r²SCAN run on Mo3Al intermetallic in Pm-3n, boron interstitial (B(i)), lowest-energy site, B coordinated by 5 Mo and 2 Al finished: minimum B-Mo distance = 1.94 Å, minimum B-Al distance = 2.25 Å, distance from B to the nearest ideal Mo lattice site = 1.52 Å
r²SCAN run on MoN in Pnma, B trapped at a vacancy of N, B next to 6 Mo finished: minimum B-Mo distance = 2.16 Å, d(B–V_N) with the vacancy at the nearest ideal N site = 0.03 Å